Computed values

- orthorhombic BaMg2Sb2 in Fddd: PET-OMAD-S (machine-learned potential) isotropic shear modulus μ (Hill approximation) 17.60 GPa, E_Hill 45.24 GPa, VRH Poisson's ratio 0.285, polycrystalline longitudinal sound velocity 3.650 km/s, S-wave velocity of the polycrystalline material 2.001 km/s, θD from elastic constants 208.2 K
- triclinic BaB2SiS6 in P1: PET-MAD-S 1.6 (machine-learned potential) isotropic shear modulus μ (Hill approximation) 30.67 GPa, E_Hill 76.14 GPa, VRH Poisson's ratio 0.241, polycrystalline longitudinal sound velocity 5.253 km/s, S-wave velocity of the polycrystalline material 3.068 km/s, θD from elastic constants 377.4 K